DFT results

Ge(100)(2×1)-I, one I atop each dimer atom, etch step (*Ge)2(*GeI)GeI + H(g) → Ge-H-Ge, with the radical bridging the two atoms whose bond has parted (H• breaking the Ge-Ge back bond), lateral cell area of 1.28 nm² | rev-vdW-DF2//r2SCAN+rVV10 (remark: not checked against measurements; a structure isn't fully relaxed; its electronic state is in doubt) | reaction energy (from the separated reactants to the product) -1.39 eV
monoclinic zirconium oxide (space group P2₁/c, #14), C_{O}–Ta_{Zr} pair, charge 0, spin 1/2, on the O site with 4 Zr at a mean 2.21 Å, about C1 symmetry, nucleus: O with 4 Zr at 2.15 to 2.27 Å, 2.76 Å from the atom with the most spin | DFT-HSE06 (remark: this charge is never the stable one) | principal ¹⁷O hyperfine value (smallest in size) -1.34 MHz | principal ¹⁷O hyperfine value (middle in size) -1.58 MHz | principal ¹⁷O hyperfine value (largest in size) -11.2 MHz | core-polarization part of the isotropic ¹⁷O hyperfine coupling 2.30 MHz